Simulation summary

r²SCAN gives the CrP(100) surface [I41md] (10.5 Å thick film) (remark: doubtful: it includes the strain energy of another functional's geometry) a surface formation energy of 1.9 J m-2.
PET-MAD-S 1.6 (machine-learned potential) predicts that the TaRhAl2(110) surface [P4/mmm] (16.5 Å thick film) has a surface formation energy of 2.1 J m-2.
PBEsol predicts that the M'-GdTaO4(010) surface (16.4 Å thick film) has a surface formation energy of 0.7 J m-2.
HSE06 gives the (100) surface of InGa3 [I4/mmm] (6.1 Å film) (remark: doubtful: it includes the strain energy of another functional's geometry) a surface formation energy of 0.5 J m-2.